Compound & Case & Method & Remark & Result \\
\hline
amorphous In-Ga mixed oxide with a molar In-to-Ga ratio of 1:5 & O atom (bonded to 2 In and 2 Ga; to 2 In and 1 Ga without the defect; 3.12 Å from the defect) at interstitial H (charge -1; as a hydroxyl; nearest metals Ga at 2.3 Å, Ga at 2.6 Å, In at 2.7 Å, Ga at 2.8 Å and Ga at 3.1 Å) & LAK on r²SCAN geometries & such values missed their lab check; a learned potential made the glass; metals trap two of the electrons, and in HSE06 such forms are almost never as stable as charge +1; the sign means little, as η is near 1 & ¹⁷O quadrupole coupling C_Q (eQV_zz/h) 1.75 MHz \\
amorphous In-Ga oxide (In:Ga = 1:1) & O atom (bonded to 1 In and 2 Ga; 3.12 Å from the defect) at an O vacancy with one H 2.4 Å away (charge -1; as H on metal; the missing O was bonded to 1 In and 2 Ga; the metals nearest to the vacant site are Ga at 1.3 Å, In at 1.9 Å, Ga at 2.2 Å, Ga at 3.6 Å and In at 3.6 Å) & HSE06 on r²SCAN geometries & such values missed their lab check; a learned potential made the glass; metals trap two of the electrons, and in HSE06 such forms are almost never as stable as charge +1 & ¹⁷O quadrupole coupling C_Q (eQV_zz/h) 5.55 MHz \\
amorphous In-Zn oxide (In:Zn = 1:1) & O atom (bonded to 3 In and 1 Zn at 2.11 to 2.26 Å), defect-free, quenched sample 7 & LAK on r²SCAN geometries & such values missed their lab check; a learned potential made the glass & ¹⁷O quadrupole coupling C_Q (eQV_zz/h) 2.57 MHz \\
amorphous In-Ga-Zn-O (In:Ga:Zn = 1:4:1) & O atom (bonded to 1 In and 2 Ga; 3.48 Å from the defect) at interstitial H (charge -1; as a hydroxyl; nearest metals Ga at 2.3 Å, Ga at 2.4 Å, Ga at 2.6 Å, Ga at 2.7 Å and Ga at 2.8 Å) & HSE06 on r²SCAN geometries & such values missed their lab check; a learned potential made the glass; metals trap two of the electrons, and in HSE06 such forms are almost never as stable as charge +1; includes a lasting rearrangement of the glass & ¹⁷O quadrupole coupling C_Q (eQV_zz/h) 6.95 MHz \\
amorphous Ga-Zn mixed oxide with a molar Ga-to-Zn ratio of 1:2 & O atom (bonded to 4 Zn at 1.92 to 2.07 Å), defect-free, quenched sample 6 & r²SCAN with semicore states & such values missed their lab check; a learned potential made the glass; the sign means little, as η is near 1 & ¹⁷O quadrupole coupling C_Q (eQV_zz/h) -1.56 MHz \\
amorphous In-Ga-Zn-O (In:Ga:Zn = 1:2:1) & O atom (bonded to 1 In and 2 Ga; 3.56 Å from the defect) at interstitial H (charge -1; as a hydroxyl; nearest metals Ga at 2.3 Å, Ga at 2.4 Å, In at 2.5 Å, Ga at 2.6 Å and In at 2.9 Å) & r2SCAN & such values missed their lab check; a learned potential made the glass; metals trap two of the electrons, and in HSE06 such forms are almost never as stable as charge +1; includes a lasting rearrangement of the glass & ¹⁷O quadrupole coupling C_Q (eQV_zz/h) 5.91 MHz; quadrupolar asymmetry 0.13 \\
amorphous Ga-Zn mixed oxide with a molar Ga-to-Zn ratio of 1:1 & O atom (bonded to 2 Ga and 2 Zn; to 2 Ga and 1 Zn without the defect; 3.15 Å from the defect) at an O vacancy holding two H (charge +2; as one H on metal and a hydroxyl; the missing O was bonded to 2 Ga and 1 Zn; nearest metals Ga at 1.9 Å, Ga at 1.9 Å, Ga at 3.5 Å, Zn at 3.8 Å and Ga at 3.8 Å) & r2SCAN & such values missed their lab check; a learned potential made the glass; includes a lasting rearrangement of the glass & ¹⁷O quadrupole coupling C_Q (eQV_zz/h) 4.58 MHz; quadrupolar asymmetry 0.24 \\
amorphous In-Ga-Zn oxide (In:Ga:Zn = 4:1:1) & O atom (bonded to 5 In; 3.20 Å from the defect) at an O vacancy (charge +2; the missing O was bonded to 3 In and 2 Zn; nearest metals In at 2.3 Å, Zn at 2.5 Å, In at 2.5 Å, Zn at 2.5 Å and In at 2.6 Å) & LAK on r²SCAN geometries & such values missed their lab check; a learned potential made the glass; includes a lasting rearrangement of the glass & ¹⁷O quadrupole coupling C_Q (eQV_zz/h) 2.46 MHz \\
amorphous In-Ga oxide (In:Ga = 1:2) & O atom (bonded to 3 Ga at 1.84 to 1.96 Å), defect-free, quenched sample 8 & r²SCAN with semicore states & such values missed their lab check; a learned potential made the glass & ¹⁷O quadrupole coupling C_Q (eQV_zz/h) 6.02 MHz \\
amorphous In-Ga-Zn oxide (In:Ga:Zn = 3:2:1) & O atom (bonded to 1 In and 2 Ga; 2.58 Å from the defect) at interstitial H (charge -1; as a hydroxyl; nearest metals Zn at 2.4 Å, Ga at 2.4 Å, Ga at 2.5 Å, Ga at 2.7 Å and In at 2.9 Å) & LAK on r²SCAN geometries & such values missed their lab check; a learned potential made the glass; metals trap two of the electrons, and in HSE06 such forms are almost never as stable as charge +1; includes a lasting rearrangement of the glass & ¹⁷O quadrupole coupling C_Q (eQV_zz/h) 3.53 MHz \\
amorphous Ga-Zn mixed oxide with a molar Ga-to-Zn ratio of 1:5 & O atom (bonded to 4 Zn; 3.72 Å from the defect) at an O vacancy (charge +2; the missing O was bonded to 1 Ga and 3 Zn; nearest metals Zn at 2.2 Å, Zn at 2.4 Å, Zn at 2.8 Å, Ga at 2.9 Å and Ga at 3.1 Å) & LAK on r²SCAN geometries & such values missed their lab check; a learned potential made the glass; includes a lasting rearrangement of the glass & ¹⁷O quadrupole coupling C_Q (eQV_zz/h) 1.25 MHz \\
amorphous In-Ga-Zn oxide (In:Ga:Zn = 2:3:1) & O atom (bonded to 1 In, 1 Ga and 2 Zn; 3.28 Å from the defect) at interstitial H (charge -1; as H on metal; nearest metals Zn at 1.6 Å, Zn at 1.8 Å, In at 2.6 Å, Ga at 3.1 Å and Ga at 3.4 Å) & LAK on r²SCAN geometries & such values missed their lab check; a learned potential made the glass; usually not the lowest form at this charge; includes a lasting rearrangement of the glass & ¹⁷O quadrupole coupling C_Q (eQV_zz/h) 2.22 MHz \\